Simulation summary

- BiSbSe3 (Cm): PBE+D3(BJ) density 7.045 g/cm³, mean distance to the nearest neighbour 2.721 Å, lattice constant a 14.61 Å, lattice constant b 4.002 Å, lattice constant c 9.174 Å, β of the conventional cell 93.84 °
- ZrSn4S10 (P-3m1), -0.8% biaxial strain in the (0001) plane: PBE+D3(BJ) lattice constant a 3.631 Å, lattice constant c 29.08 Å, density 4.434 g/cm³, mean distance to the nearest neighbour 2.569 Å, shortest distance from Zr to its first shell of neighbours 2.557 Å, longest distance from Zr to its first shell of neighbours 2.557 Å
- InBN2 (R3m), at 10 GPa: optB88-vdW hole mass (harmonic mean over directions) 0.369 m_e
- NbTaTiN3 (Imm2), +0.5% uniaxial strain along [010]: GGA-PBEsol density of states within about 0.2 eV of the Fermi level 0.405 states/eV per atom, energy relative to the unstrained cell 0.528 meV/atom, uniaxial stress, positive in tension 3.346 GPa
- Fe3K2RbF9 (P63/mmc): PBE+U largest spin moment on one atom 3.800 μB
- kesterite-type SnZnCu2S4: r²SCAN calculated band gap 0.51 eV
- ordered NiGe0.25Si0.75 (R3): GGA-PBEsol volume 11.6 Å³ per atom
- Ga4Al3As7 (Cm): HSE06@PBE calculated band gap 1.95 eV
- Ni5Pt3CoFe3 (Pmmm), +2.25% shear strain between [001] and [100]: EAM (force field) energy relative to the unstrained cell 1.850 meV/atom, shear stress 2.235 GPa
- Ta2WMoP4 (P3m1): SevenNet-l3i5 (machine-learned potential) elastic constant C44 145.1 GPa
- Al4TeSe2S, sheet: GGA-PBEsol (remark: doubtful) electron affinity 3.91 eV
- GaYBa2Te5 (Cmc21), -3.6% uniaxial strain along [001], other dimensions held: CHGNet 0.3.0+D3(BJ) (machine-learned potential) energy relative to the unstrained cell 3.624 meV/atom, uniaxial stress, positive in tension -0.969 GPa
- Rb2TeF6 (Fm-3m): GGA-PBEsol volume 18.8 Å³ per atom
- VLi2NaO3 (P42/mnm): PBE+U formation energy -2.02 eV per atom
- Ga2InN3 (P63mc): SevenNet-l3i5 (machine-learned potential) bulk modulus 150 GPa
- WTaN2 (P-6): GGA-PBEsol formation energy -0.78 eV per atom